Relaxed structures from a DFT study of Ca on Hf's site next to interstitial Cu in HfO2 (P21/c)

They can include metastable forms and reference structures, such as a clean host or a free molecule. Learned potentials proposed many of the starting structures, and made any amorphous part.

A periodic cell (CaCuHf47O96, charge +1), relaxed in r2SCAN:
145
Lattice="-4.2421 10.3633 -5.2226 4.2421 10.3633 5.2226 11.0983 -5.1817 -5.2226" pbc="T T T"
Hf 7.754 7.528 -8.908
O 6.159 6.434 -7.933
O 6.686 3.922 -7.731
O 6.679 9.088 -7.722
O 8.507 6.842 -7.012
O 3.377 6.902 -7.03
O 8.519 1.799 -6.858
Hf -0.021 7.984 -6.752
Hf 5.085 2.794 -6.722
Hf 5.076 8.016 -6.738
Hf 7.229 0.139 -6.309
Hf 2.196 5.386 -6.334
Hf 7.221 5.413 -6.302
Hf 2.166 10.571 -6.28
Hf 7.319 10.573 -6.307
O 9.024 -0.864 -6.037
O 8.985 4.162 -5.987
O 3.881 4.289 -6.037
O -1.194 9.511 -6.037
O 3.904 9.482 -6.009
O 9.04 9.498 -6.035
O 5.662 1.244 -5.391
O 10.876 1.354 -5.362
O 0.633 6.509 -5.351
O 10.846 -3.85 -5.322
O 5.731 6.543 -5.333
O 10.843 6.506 -5.318
O 0.607 11.714 -5.258
O 5.749 11.692 -5.333
O 10.855 11.71 -5.325
Cu 8.516 2.575 -5.192
O 6.178 3.906 -5.176
O 1.104 9.013 -5.125
O 6.24 9.039 -5.116
O 8.132 0.954 -4.48
O 2.936 6.023 -4.421
O 8.062 6.014 -4.411
O -2.186 11.204 -4.399
O 8.062 11.227 -4.412
O 2.891 11.171 -4.329
Hf -0.44 10.179 -4.156
Hf 9.829 -0.258 -4.143
Hf 4.644 4.949 -4.122
Hf 9.844 5.045 -4.11
Hf 9.774 10.146 -4.136
Hf 4.655 10.154 -4.126
Hf 9.757 15.328 -4.134
Hf 1.827 7.554 -3.758
Hf 11.999 2.384 -3.698
Hf 6.87 7.56 -3.704
Hf 12.008 7.568 -3.685
Hf 1.763 12.746 -3.68
Hf 6.878 12.738 -3.699
Hf 11.978 12.788 -3.712
O 8.697 3.366 -3.572
Ca 6.589 2.388 -3.521
O 8.578 -1.672 -3.424
O 3.475 3.413 -3.433
O -1.592 8.639 -3.391
O 3.525 8.603 -3.441
O 8.601 8.63 -3.429
O -1.632 13.799 -3.409
O 3.5 13.807 -3.447
O 8.614 13.8 -3.422
O 0.222 6.461 -2.761
O 10.423 1.238 -2.735
O 5.297 6.477 -2.737
O 10.421 6.452 -2.708
O 0.184 11.621 -2.685
O 5.296 11.63 -2.724
O 10.5 11.613 -2.721
O 5.295 16.785 -2.738
O 5.087 1.121 -2.554
O 0.782 9.156 -2.555
O 5.818 -1.295 -2.505
O 10.901 3.944 -2.523
O 0.669 3.952 -2.505
O 5.803 9.119 -2.503
O 10.891 9.09 -2.499
O 0.673 14.298 -2.47
O 5.803 14.289 -2.519
O 5.623 4.024 -2.399
O 12.718 1.741 -1.798
O 2.414 1.779 -1.755
O 2.481 6.934 -1.795
O 7.599 6.907 -1.807
O 12.723 6.916 -1.788
O 7.607 12.078 -1.802
O 2.493 12.153 -1.761
O 2.482 17.281 -1.773
O 7.621 1.686 -1.65
Hf -0.626 7.994 -1.654
Hf 9.308 2.741 -1.522
Hf -0.887 2.802 -1.525
Hf 4.176 2.79 -1.473
Hf 4.237 7.986 -1.523
Hf 9.297 7.981 -1.515
Hf -0.89 13.163 -1.517
Hf 4.241 13.181 -1.528
Hf 1.317 0.217 -1.091
Hf 1.358 5.387 -1.083
Hf 6.412 5.404 -1.081
Hf 11.548 5.393 -1.079
Hf 1.377 10.62 -1.085
Hf 6.434 10.576 -1.084
Hf 1.321 15.765 -1.069
O 8.172 4.33 -0.896
O 3.032 4.326 -0.78
O 13.28 4.323 -0.814
O 3.075 9.527 -0.836
O 8.135 9.472 -0.801
O 3.053 14.707 -0.811
O 4.847 6.513 -0.102
O 9.976 6.521 -0.112
O 4.854 11.7 -0.116
O 0.254 3.836 0.113
O 10.467 3.833 0.095
O 0.27 9.049 0.056
O 5.357 9.015 0.115
O 10.486 9.032 0.112
O 0.248 14.206 0.126
O 5.356 14.205 0.102
O 0.25 19.386 0.114
O 5.346 3.848 0.16
O 2.048 6.033 0.835
O 7.17 6.029 0.82
O 12.286 6.04 0.82
O 2.057 11.22 0.825
O 7.136 11.198 0.837
O 2.056 16.419 0.888
Hf 3.787 4.963 1.117
Hf 8.898 4.96 1.061
Hf 3.801 10.148 1.087
Hf 8.877 10.151 1.116
Hf 3.793 15.328 1.071
Hf 6.001 7.548 1.53
Hf 11.101 7.554 1.531
Hf 5.991 12.736 1.522
O 2.616 8.634 1.787
O 7.724 8.609 1.801
O 2.62 13.816 1.795
O 4.424 6.438 2.513
O 4.403 11.617 2.498
O 4.919 9.109 2.723
Hf 3.349 7.987 3.695

A periodic cell (CaCuHf47O96, net moment 1 μB), relaxed in r2SCAN:
145
Lattice="-4.2421 10.3633 -5.2226 4.2421 10.3633 5.2226 11.0983 -5.1817 -5.2226" pbc="T T T"
Hf 7.746 7.543 -8.91
O 6.166 6.428 -7.935
O 6.687 3.918 -7.734
O 6.672 9.095 -7.719
O 3.374 6.898 -7.023
O 8.491 6.886 -7.011
O 8.516 1.777 -6.941
Hf -0.018 7.989 -6.753
Hf 5.09 2.794 -6.724
Hf 5.083 8.004 -6.739
Hf 7.253 0.165 -6.302
Hf 2.195 5.386 -6.329
Hf 7.256 5.407 -6.306
Hf 2.169 10.573 -6.28
Hf 7.311 10.579 -6.311
O 9.032 -0.874 -6.054
O 9.024 4.245 -6.028
O 3.879 4.288 -6.034
O -1.187 9.524 -6.047
O 3.909 9.481 -6.016
O 9.039 9.507 -6.035
O 5.65 1.248 -5.392
O 10.87 1.352 -5.362
O 10.844 -3.849 -5.324
O 0.631 6.51 -5.349
O 5.733 6.538 -5.332
O 10.852 6.52 -5.318
O 0.608 11.717 -5.259
O 5.749 11.691 -5.332
O 10.856 11.708 -5.327
Cu 8.487 2.591 -5.184
O 6.184 3.906 -5.179
O 1.105 9.013 -5.123
O 6.241 9.036 -5.114
O 8.096 0.876 -4.463
O 2.933 6.022 -4.415
O 8.059 6.029 -4.41
O -2.19 11.209 -4.394
O 8.059 11.229 -4.41
O 2.887 11.163 -4.323
Hf -0.443 10.177 -4.152
Hf 9.788 -0.246 -4.147
Hf 4.651 4.951 -4.126
Hf 9.829 5.018 -4.111
Hf 9.773 10.148 -4.133
Hf 4.656 10.154 -4.131
Hf 9.766 15.322 -4.131
Hf 11.991 2.384 -3.698
Hf 1.814 7.552 -3.746
Hf 6.872 7.558 -3.705
Hf 12 7.566 -3.687
Hf 1.76 12.743 -3.679
Hf 6.875 12.737 -3.702
Hf 11.99 12.764 -3.703
Ca 6.615 2.382 -3.519
O 8.694 3.417 -3.488
O 8.596 -1.719 -3.429
O 3.478 3.413 -3.435
O -1.587 8.629 -3.429
O 3.519 8.603 -3.442
O 8.601 8.635 -3.425
O -1.63 13.804 -3.416
O 3.497 13.802 -3.443
O 8.61 13.802 -3.422
O 0.216 6.456 -2.757
O 10.42 1.244 -2.735
O 10.416 6.448 -2.709
O 5.298 6.48 -2.737
O 0.179 11.622 -2.687
O 5.292 11.63 -2.725
O 10.472 11.614 -2.724
O 5.294 16.788 -2.733
O 5.092 1.124 -2.556
O 5.824 -1.294 -2.506
O 0.671 3.947 -2.507
O 10.942 3.946 -2.515
O 0.764 9.149 -2.548
O 5.798 9.123 -2.503
O 10.897 9.092 -2.498
O 0.674 14.296 -2.474
O 5.799 14.289 -2.516
O 5.628 4.027 -2.402
O 12.723 1.736 -1.798
O 2.416 1.781 -1.754
O 2.484 6.93 -1.795
O 7.6 6.91 -1.802
O 12.725 6.912 -1.792
O 2.489 12.146 -1.759
O 7.6 12.083 -1.801
O 2.484 17.288 -1.773
O 7.615 1.696 -1.626
Hf -0.683 7.997 -1.643
Hf -0.885 2.801 -1.526
Hf 4.179 2.794 -1.477
Hf 9.298 2.771 -1.532
Hf 4.232 7.988 -1.526
Hf 9.309 7.984 -1.514
Hf -0.895 13.168 -1.514
Hf 4.238 13.176 -1.527
Hf 1.316 0.216 -1.087
Hf 1.345 5.39 -1.081
Hf 6.413 5.409 -1.078
Hf 11.552 5.391 -1.081
Hf 1.36 10.612 -1.083
Hf 6.437 10.577 -1.084
Hf 1.323 15.765 -1.075
O 8.163 4.339 -0.859
O 3.031 4.329 -0.785
O 13.286 4.322 -0.813
O 3.07 9.527 -0.836
O 8.134 9.471 -0.802
O 3.058 14.706 -0.821
O 4.849 6.517 -0.104
O 9.977 6.516 -0.11
O 4.855 11.699 -0.116
O 0.251 3.84 0.111
O 10.465 3.836 0.097
O 0.272 9.043 0.065
O 5.355 9.017 0.114
O 10.481 9.022 0.108
O 0.249 14.213 0.125
O 5.355 14.202 0.104
O 0.254 19.386 0.114
O 5.345 3.849 0.158
O 2.051 6.037 0.831
O 7.165 6.033 0.83
O 12.286 6.03 0.823
O 2.056 11.215 0.827
O 7.138 11.196 0.837
O 2.059 16.405 0.858
Hf 3.785 4.965 1.112
Hf 8.896 4.96 1.068
Hf 3.795 10.145 1.086
Hf 8.889 10.153 1.111
Hf 3.792 15.325 1.072
Hf 11.106 7.55 1.528
Hf 6.002 7.555 1.531
Hf 5.994 12.734 1.523
O 2.623 8.626 1.785
O 7.728 8.613 1.799
O 2.624 13.806 1.784
O 4.428 6.437 2.511
O 4.408 11.612 2.496
O 4.923 9.108 2.724
Hf 3.351 7.987 3.697

A periodic cell (CaCuHf47O96, charge -1), relaxed in r2SCAN:
145
Lattice="-4.2421 10.3633 -5.2226 4.2421 10.3633 5.2226 11.0983 -5.1817 -5.2226" pbc="T T T"
Hf 7.758 7.529 -8.906
O 6.176 6.406 -7.931
O 6.687 3.906 -7.749
O 6.668 9.069 -7.705
O 8.507 1.736 -7.009
O 3.358 6.89 -7.009
O 8.487 6.919 -7.019
Hf -0.013 8.001 -6.753
Hf 5.097 2.804 -6.731
Hf 5.083 7.969 -6.721
Hf 7.306 0.211 -6.295
Hf 2.182 5.386 -6.31
Hf 7.292 5.379 -6.303
Hf 2.19 10.596 -6.312
Hf 7.306 10.576 -6.304
O 9.058 -0.9 -6.054
O 9.064 4.347 -6.069
O -1.18 9.529 -6.055
O 3.851 4.281 -6.031
O 3.924 9.485 -6.036
O 9.039 9.51 -6.036
O 5.661 1.255 -5.416
O 10.847 -3.858 -5.326
O 10.817 1.368 -5.338
O 0.613 6.519 -5.336
O 5.73 6.541 -5.321
O 10.87 6.547 -5.33
O 0.616 11.716 -5.283
O 5.75 11.694 -5.318
O 10.855 11.703 -5.34
O 6.152 3.942 -5.209
O 1.113 9.02 -5.128
O 6.243 9.039 -5.106
Cu 9.244 2.244 -4.489
O 8.042 0.694 -4.388
O 2.916 6.032 -4.403
O 8.069 6.069 -4.431
O -2.181 11.208 -4.4
O 8.059 11.233 -4.412
O 2.895 11.177 -4.346
Hf -0.432 10.171 -4.155
Hf 9.772 -0.354 -4.12
Hf 4.648 4.962 -4.135
Hf 9.817 5.005 -4.146
Hf 4.652 10.152 -4.134
Hf 9.778 10.15 -4.129
Hf 9.773 15.315 -4.132
Hf 12.003 2.397 -3.682
Hf 1.774 7.558 -3.72
Hf 6.879 7.559 -3.704
Hf 11.997 7.567 -3.694
Hf 1.756 12.741 -3.689
Hf 6.873 12.733 -3.694
Hf 11.983 12.736 -3.703
Ca 6.708 2.41 -3.643
O -1.612 8.634 -3.464
O 8.621 -1.831 -3.432
O 3.476 3.422 -3.442
O 3.499 8.613 -3.441
O 8.605 8.645 -3.417
O -1.628 13.813 -3.429
O 3.487 13.804 -3.433
O 8.6 13.809 -3.422
O 8.614 3.588 -3.342
O 10.421 1.213 -2.722
O 10.425 6.442 -2.719
O 0.197 6.451 -2.733
O 5.297 6.488 -2.737
O 0.179 11.627 -2.705
O 5.287 11.627 -2.723
O 10.436 11.62 -2.742
O 5.284 16.794 -2.723
O 5.137 1.158 -2.598
O 5.832 -1.287 -2.512
O 0.679 3.942 -2.503
O 10.962 3.924 -2.496
O 0.715 9.139 -2.543
O 5.794 9.125 -2.503
O 10.915 9.105 -2.492
O 0.675 14.298 -2.488
O 5.786 14.289 -2.505
O 5.653 4.029 -2.431
O 12.733 1.729 -1.799
O 2.435 1.775 -1.765
O 2.485 6.93 -1.791
O 7.612 6.902 -1.804
O 12.734 6.9 -1.799
O 2.487 12.135 -1.772
O 7.598 12.085 -1.802
O 2.486 17.298 -1.779
O 7.633 1.713 -1.647
Hf -0.846 8.035 -1.617
Hf -0.872 2.788 -1.535
Hf 4.206 2.799 -1.51
Hf 9.292 2.817 -1.484
Hf 4.228 7.993 -1.534
Hf 9.33 7.992 -1.515
Hf -0.894 13.177 -1.519
Hf 4.227 13.171 -1.523
Hf 1.324 0.215 -1.089
Hf 1.331 5.402 -1.085
Hf 6.411 5.414 -1.086
Hf 11.557 5.39 -1.087
Hf 1.34 10.598 -1.093
Hf 6.444 10.577 -1.085
Hf 1.329 15.767 -1.088
O 3.031 4.34 -0.813
O 8.138 4.335 -0.793
O 13.286 4.314 -0.817
O 3.07 9.532 -0.841
O 8.136 9.47 -0.806
O 3.06 14.706 -0.828
O 4.85 6.522 -0.113
O 9.971 6.501 -0.112
O 4.862 11.698 -0.115
O 0.27 3.824 0.11
O 10.458 3.843 0.115
O 5.34 3.851 0.142
O 5.356 9.021 0.11
O 10.474 8.997 0.106
O 0.311 9.064 0.072
O 0.252 14.224 0.12
O 5.344 14.204 0.114
O 0.253 19.385 0.102
O 2.04 6.041 0.815
O 7.159 6.043 0.836
O 12.279 6.012 0.82
O 2.066 11.224 0.819
O 7.153 11.202 0.829
O 2.059 16.396 0.824
Hf 3.78 4.969 1.091
Hf 8.886 4.965 1.091
Hf 3.794 10.152 1.077
Hf 8.918 10.164 1.098
Hf 3.789 15.333 1.084
Hf 11.093 7.532 1.523
Hf 6.008 7.566 1.528
Hf 6.004 12.734 1.521
O 2.635 8.627 1.785
O 7.736 8.628 1.797
O 2.628 13.804 1.782
O 4.43 6.44 2.497
O 4.42 11.609 2.492
O 4.929 9.112 2.721
Hf 3.362 7.987 3.698
